First-principles data

r2SCAN predicts that intermetallic V<sub>15</sub>Rh [#221] has an Im ε<sub>inter</sub> at ħω = 0.5 eV of 62, an Im ε<sub>inter</sub> at ħω = 0.75 eV of 28, an Im ε<sub>inter</sub> at ħω = 1 eV of 29, an Im ε<sub>inter</sub> at ħω = 1.25 eV of 26, an Im ε<sub>inter</sub> at ħω = 1.5 eV of 26 and an Im ε<sub>inter</sub> at ħω = 2 eV of 23.
r2SCAN+rVV10 predicts that C4H14MgN2O10P2 [P21] has a NN H–O separation of 0.99 angstrom, a NN N–H separation of 1.02 angstrom, a NN H–C separation of 1.09 angstrom, a NN C–O separation of 1.25 angstrom, a NN H–P separation of 1.40 angstrom and a NN P–O separation of 1.49 angstrom.
HSE06 gives Na2Ni2USe4 [P-1] a computed energy band gap of 1.63 eV.
r2SCAN predicts that the tantalum niobium carbide TaNbC [#12] has a volume of 14.0 A^3/atom.